PET-OMAD-S (machine-learned potential) gives Cs2SnCl4Br2 [C2/m, #12] (remark: without LO-TO splitting) a highest optical phonon frequency at Γ of 284 cm⁻¹.

PET-OMat-S (machine-learned potential) predicts that Li2TlPBr6 [R-3, #148] has a lowest q = 0 optical phonon frequency ν_opt (minus sign if imaginary) of 22.15 cm⁻¹.

MACE-MPA-0 (machine-learned potential) predicts that Ti2Sn2O7 [C2/m, #12] has an atomic volume of 15.2 Å^3/atom.

revM11 gives Mg2V2O7 [C2/m, #12] (-1.5% (100) biaxial strain) a calculated minimum direct band gap of 9.981 eV.

r2SCAN+D3(BJ) predicts that AuAlS2 [Pccm, #49] has a volumetric mass density of 5.440 g/cc, a mean nearest-neighbor separation of 2.288 Å, a unit-cell edge length a of 4.538 Å, a lattice parameter b of 6.481 Å, a cell parameter along the c axis of 5.980 Å and a minimum distance from Au to any other atom of 2.320 Å.

LDA predicts that NaMoCl6 [R-3, #148] (remark: doubtful: it includes the strain energy of another functional's geometry) has an E_form of -1.23 eV atom⁻¹.

SevenNet-0 (machine-learned potential) gives Ni5Al4Si [P4/mmm, #123] an isotropic shear modulus μ (Hill approximation) of 33.00 GPa, an E_Hill of 93.35 GPa, an elastic stiffness coefficient c11 of 201.1 GPa, an elastic stiffness coefficient c12 of 182.2 GPa, an elastic stiffness coefficient c13 of 172.5 GPa and an elastic stiffness coefficient c33 of 185.8 GPa.

r2SCAN gives BeAl2SiN4 [I-42m, #121] an E_form of -1.47 eV atom⁻¹.

SevenNet-0 (machine-learned potential) predicts that Ge4S2SeTe [P4mm, #99] has an atomic volume of 24.0 Å^3/atom.

PET-OMAD-S (machine-learned potential) predicts that Ni3Si [Pm-3m, #221] (uniaxially strained by -1% along [110]) has a lowest q = 0 optical phonon frequency ν_opt (minus sign if imaginary) of 205.3 cm⁻¹.

PBEsol predicts that CsYSe2 [R3m] has an E_form of -1.75 eV atom⁻¹.

PBEsol gives half-Heusler MgPtSb ((110)-plane biaxial strain: +1%, cell clamped out of plane) (remark: without LO-TO splitting) a highest optical phonon frequency at Γ of 233 cm⁻¹.